{"formula": "C7H5Br2NO", "sg": "P212121", "xc": "r2SCAN+rVV10 shifted to the HSE06 gap", "photon energy hν at the 1 per micron onset of direct absorption [eV]": 4.96, "computed energy difference ΔE (absorption onset minus band gap) [eV]": 0.04, "photon energy hν at the 10 per micron onset of direct absorption [eV]": 5.04, "α_dir(589 nm) [per μm]": 0.00, "ideal solar cell efficiency for a 0.5 μm thick absorber with direct absorption only [%]": 0.0}
{"formula": "TlPbMnCl₅", "sg": "C2/c", "xc": "r2SCAN+U+rVV10", "valence-band hole effective mass at an angle of 7° to c [mₑ]": 1.8, "hole effective mass at 7 degrees from the direction perpendicular to the bc plane [mₑ]": 8.0, "hole effective mass along [010] [mₑ]": 8.8}
{"formula": "RbNi(CN)₂Cl", "sg": "I4/mmm", "xc": "DFT-r2SCAN", "n(N 2p) per atom summed over filled states": 3.7, "occupied N 2p band centre relative to the VBM [eV]": -4.64, "n(Cl 3p) per atom summed over filled states": 5.7, "occupied Cl 3p band centre relative to the VBM [eV]": -2.07}
{"formula": "LiTl₂PSe₄", "sg": "I-4", "xc": "r2SCAN+rVV10 shifted to the HSE06 gap", "static index of refraction (electronic only)": 2.67, "ε_∞": 7.12, "n(589 nm)": 2.97, "long-wavelength refractive-index anisotropy": 0.091, "birefringence value (Δn) at λ = 589 nm": 0.108, "photon energy hν at the 1 per micron onset of direct absorption [eV]": 2.49}
{"formula": "AgV2Te4", "sg": "I41/amd", "xc": "r2SCAN+rVV10", "average volume per atom [Å^3/atom]": 26.8}
{"formula": "Y₂Ni₅Zn₅", "sg": "Pmmm", "xc": "DFT-r2SCAN", "CIELAB lightness L*": 78, "CIELAB red-green coordinate a*": 4, "CIE b*": 5, "chroma (C*_ab)": 6}
{"formula": "PtTe₂", "sg": "R-3m", "xc": "r2SCAN+rVV10", "reflectance (λ = 450 nm) [%]": 51, "reflectance (λ = 550 nm) [%]": 53, "reflectance (λ = 633 nm) [%]": 48, "reflectance (λ = 650 nm) [%]": 47}
{"formula": "Cs₂K₃TlBr₆", "sg": "C2/m", "xc": "r2SCAN+rVV10", "electric field gradient V_zz at Cs [×10²¹ V/m²]": -3.51, "EFG asymmetry parameter η at the Cs site": 0.49, "magnitude of the Cs quadrupole coupling constant [MHz]": 0.291, "highest NQR transition frequency for Cs [MHz]": 0.061, "electric field gradient V_zz at Tl [×10²¹ V/m²]": -2.51, "EFG asymmetry parameter η at the Tl site": 0.67}
{"formula": "Sr₁₀Bi₄O₃", "sg": "I4/mmm", "xc": "r2SCAN+rVV10", "ε_1 at 633 nm": 5.3, "imaginary relative permittivity (2nk) at 633 nm": 0.41}
{"formula": "Rb₂TiTeSe₂", "sg": "C2/m", "xc": "r2SCAN+rVV10", "average volume per atom [Å^3/atom]": 36.5}
{"formula": "Rb₂C₂", "sg": "Pnma", "xc": "DFT-r2SCAN", "electron effective mass along [100] [mₑ]": 1.3, "b-axis electron effective mass [mₑ]": 1.4, "effective electron mass in the c direction [mₑ]": 15}
{"formula": "BiCuO₂", "sg": "P2₁/m", "xc": "r2SCAN+rVV10", "hole effective mass along [010] [mₑ]": 1.0, "hole effective mass at 7 degrees from the direction perpendicular to the bc plane [mₑ]": 1.6, "valence-band hole effective mass at an angle of 7° to c [mₑ]": 6.2}